SrSbAs (P2₁/m), 121Sb nuclear gamma resonance (NGR) spectrum
functional: r2SCAN+rVV10
Sb-site field-gradient asymmetry parameter: 0.11

Li6AuSn (R-3m), 197Au Mössbauer spectrum
functional: r2SCAN
ΔEQ(Au): 1.46 mm/s
Vzz(Au): 13.8 ×10²¹ V/m²
Au-site field-gradient asymmetry parameter: 0.00

Cu₂InBSe₄ (I-4), N_{Se} defect
functional: DD-RSH-CAM
transition level ε(0/1-) measured from the VBM: 0.48 eV
transition level ε(0/1-) measured down from the CBM: 1.64 eV

YAuAl₃ (I4mm)
functional: r2SCAN
Vzz(Au): -4.10 ×10²¹ V/m²
Au-site field-gradient asymmetry parameter: 0.00
size of the Au NMR quadrupolar coupling CQ: 54.2 MHz
frequency of the uppermost Au NQR line: 27.1 MHz

Zr₄Fe₄Si₇ (I4/mmm)
functional: r2SCAN + spin-orbit coupling
magnetocrystalline anisotropy K: -0.26 MJ/m³
magnetocrystalline anisotropy energy: -0.089 meV per magnetic atom

HfO₂ (hafnium oxide) (Pca2₁), Zr_{Hf} defect, in the growth that favours it most
functional: r2SCAN with HSE06 band edges
remark: further charges may be stable
defect formation energy ΔHD,q (q = 0, EF = EV): 0.06 eV
defect formation energy ΔHD,q (q = -1, EF = EV): 5.58 eV
defect formation energy ΔHD,q (q = -2, EF = EV): 11.11 eV
defect formation energy ΔHD,q (q = -3, EF = EV): 16.57 eV
defect formation energy ΔHD,q (q = -4, EF = EV): 21.96 eV

SrLa₂Mn₃O₉ (P-3m1)
functional: r2SCAN
Curie temperature: 424 K
mean-field transition temperature TMF: 515 K
Weiss constant θ: 515 K
energy span of the magnon dispersion: 110 meV
Dsw: 336 meV Å²
exchange stiffness parameter: 8.5 pJ/m

NiCu (Pmmn)
functional: r2SCAN + spin-orbit coupling
magnetocrystalline anisotropy K: 1.08 MJ/m³
magnetocrystalline anisotropy energy: 0.15 meV per magnetic atom

Si₀.₄₆₈₇₅Ge₀.₄₀₆₂₅Sn₀.₁₂₅/Ge heterojunction on a (001) Ge substrate
functional: HSE06 + spin-orbit coupling
remark: the electron barrier from the first layer into the second missed its lab check
barrier height for electrons going from Si₀.₄₆₈₇₅Ge₀.₄₀₆₂₅Sn₀.₁₂₅ to Ge: 0.062 eV
barrier height for holes going from Si₀.₄₆₈₇₅Ge₀.₄₀₆₂₅Sn₀.₁₂₅ to Ge: -0.229 eV
computed Eg(Si₀.₄₆₈₇₅Ge₀.₄₀₆₂₅Sn₀.₁₂₅): 0.882 eV

Y3Ir2AuZn3 (P-62m)
functional: r2SCAN
Vzz(Ir): 23.6 ×10²¹ V/m²
Ir-site field-gradient asymmetry parameter: 0.00
size of the Ir NMR quadrupolar coupling CQ: 466 MHz
frequency of the uppermost Ir NQR line: 233 MHz

Cu₂MgMnS₄ (I-42m)
functional: r2SCAN
square root of the c-axis mean-square displacement (MSD) of Cu at 298 K: 0.136 angstrom
rms vibrational amplitude of copper in a direction perpendicular to c at 298 K: 0.122 angstrom
square root of the c-axis mean-square displacement (MSD) of Mg at 298 K: 0.132 angstrom
rms vibrational amplitude of magnesium in a direction perpendicular to c at 298 K: 0.125 angstrom
square root of the c-axis mean-square displacement (MSD) of Mn at 298 K: 0.106 angstrom
rms vibrational amplitude of manganese in a direction perpendicular to c at 298 K: 0.113 angstrom

CaAuInAl (C2/m)
functional: r2SCAN
size of the Au NMR quadrupolar coupling CQ: 98.5 MHz
frequency of the uppermost Au NQR line: 54.1 MHz